Simulation summary

## 4H-SiC [P63mc, hexagonal], O–Al complex (O_i–Al_Si), 4H polytype, charge 0, spin 1/2, on the quasi-cubic site of Si, about Cs symmetry, nucleus: C with 3 Si at 1.86 to 1.88 Å and 1 Al at 1.97 Å, 3.07 Å from the atom with the most spin
DD-PBE0 on HSE06 geometries results
A_iso(¹³C): 30.3 MHz
b(¹³C) (where A∥ = a + 2b): 5.47 MHz
Voronoi atomic spin population ρ: 0.054 electrons